formula & case & functional & remark & result \\
\hline
reaction SiH3CH3* → CH3* + SiH3* on Si-terminated MnP-type RhSi(011) (axes b < a < c) precovered with 8.8 Cl per nm² & surface cell area 1.58 nm² & harmonic transition-state theory on RPBE//rev-vdW-DF2 & a pose with a barely broken bond is lower; an adsorbed state may be short-lived; the saddle has no imaginary mode on a rigid slab; the reactant is unbound in this method, so this means little & log10(k$_{f}$/s⁻¹) at 200 °C -11.7; log10(k$_{f}$/s⁻¹) at 300 °C -8.0; log10(k$_{f}$/s⁻¹) at 400 °C -5.4 \\
Cl elimination from adsorbed AlCl3 to adsorbed AlCl2 on Al-terminated RuAl(100) already carrying 5.6 Cl/nm² & in-plane cell area 1.07 nm² & harmonic transition-state theory on r2SCAN+rVV10//rev-vdW-DF2 & the same calculation in rev-vdW-DF2 missed its lab check on clean surfaces' barriers; the saddle has no imaginary mode on a rigid slab; the search may have missed a lower arrangement of the layer; may be too fast, as any rise to the separated fragments isn't counted & log10(k$_{f}$/s⁻¹) at 200 °C 6.1; log10(k$_{f}$/s⁻¹) at 300 °C 7.3; log10(k$_{f}$/s⁻¹) at 400 °C 8.2 \\
dissociation of adsorbed CHCHCCH(O)CH$_{2}$CH$_{2}$CCH into adsorbed CHCHCCH(O)CH$_{2}$CH$_{2}$CC and H on Rh(100) & - & harmonic transition-state theory on optB88-vdW//rev-vdW-DF2 & the same calculation in rev-vdW-DF2 missed its lab check on barriers & log10(k$_{f}$/s⁻¹) at 200 °C 6.3; log10(k$_{f}$/s⁻¹) at 300 °C 7.6; log10(k$_{f}$/s⁻¹) at 400 °C 8.5; log10 of the reverse rate constant in s⁻¹ at 300 °C, per site at unit coverages 6.4 \\
Ir(hfac)(CO)$_{2}$* → Ir(CF$_{3}$C(O)CC(CF$_{3}$)O)(CO)$_{2}$* + H* on Ir(111) with 5.6 NH nm⁻² preadsorbed & 1.61 nm² cell, hfac: hexafluoroacetylacetonate & harmonic transition-state theory on r2SCAN+rVV10//rev-vdW-DF2 & the same calculation in rev-vdW-DF2 missed its lab check on clean surfaces' barriers; the layer rearranges into a lower form than its reference; the layer has a lower arrangement that the search missed; the barrier may be too high, as the path starts above the reactants' lowest state; counts from the reactant's rearranged layer; the top may be too high, as its layer is in a higher form than the reactant's; the search may have missed a lower arrangement of the layer; may be too fast, as any rise to the separated fragments isn't counted & log10(k$_{f}$/s⁻¹) at 200 °C -4.2; log10(k$_{f}$/s⁻¹) at 300 °C -1.2; log10(k$_{f}$/s⁻¹) at 400 °C 0.9 \\